Calculations on a free-standing (001) slab of polar orthorhombic (Pca21) HfO2 with 6 cation layers (polar c axis, 1 O replaced by N on the positive surface and 1 by F on the negative surface per 26 Å² cell) with r2SCAN+rVV10 (remark: not checked against measurements) yield an average bond length d_avg of F coordinated to 2 metal atoms at the surface with negative polarization charge of 2.13 angstrom, a mean atoms-in-molecules (AIM) charge per F atom bonded to 2 cations at the negative (P−) polar face of -0.76 e, an average bond length d_avg of O coordinated to 2 metal atoms at the surface with negative polarization charge of 1.98 angstrom, a mean atoms-in-molecules (AIM) charge per O atom bonded to 2 cations at the negative (P−) polar face of -1.21 e, an average bond length d_avg of O coordinated to 3 metal atoms at the surface with negative polarization charge of 2.16 angstrom and a mean atoms-in-molecules (AIM) charge per O atom bonded to 3 cations at the negative (P−) polar face of -1.35 e. Calculations on a free-standing (001) slab of polar orthorhombic (Pca21) ZrO2 with 6 cation layers (polar c axis, 2 F⁻ adsorbed on the positive surface and 2 O replaced by F on the negative surface per 27 Å² cell, faces labeled by the as-cut polarization) with r2SCAN+rVV10 (remark: not checked against measurements; the film left that phase as it relaxed, and what it became depends on the search) yield an average bond length d_avg of F coordinated to 2 metal atoms at the surface with negative polarization charge of 2.15 angstrom, a mean atoms-in-molecules (AIM) charge per F atom bonded to 2 cations at the negative (P−) polar face of -0.76 e, an average bond length d_avg of O coordinated to 2 metal atoms at the surface with negative polarization charge of 1.97 angstrom, a mean atoms-in-molecules (AIM) charge per O atom bonded to 2 cations at the negative (P−) polar face of -1.23 e, an average bond length d_avg of O coordinated to 3 metal atoms at the surface with negative polarization charge of 2.11 angstrom and a mean atoms-in-molecules (AIM) charge per O atom bonded to 3 cations at the negative (P−) polar face of -1.31 e. Calculations on a free-standing (100) film of 6 cation layers cut from polar orthorhombic (Pca21) Hf0.5Zr0.5O2 (polar axis c, Hf and Zr in alternate planes, with 1 × (O replaced by 2 F) on each face per 26 Å² cell) with r2SCAN+rVV10 (remark: not checked against measurements) yield an average bond length d_avg of F coordinated to 2 metal atoms at the surface with negative polarization charge of 2.12 angstrom, a mean atoms-in-molecules (AIM) charge per F atom bonded to 2 cations at the negative (P−) polar face of -0.76 e, an average bond length d_avg of O coordinated to 2 metal atoms at the surface with negative polarization charge of 1.95 angstrom, a mean atoms-in-molecules (AIM) charge per O atom bonded to 2 cations at the negative (P−) polar face of -1.17 e, an average bond length d_avg of O coordinated to 3 metal atoms at the surface with negative polarization charge of 2.13 angstrom and a mean atoms-in-molecules (AIM) charge per O atom bonded to 3 cations at the negative (P−) polar face of -1.34 e.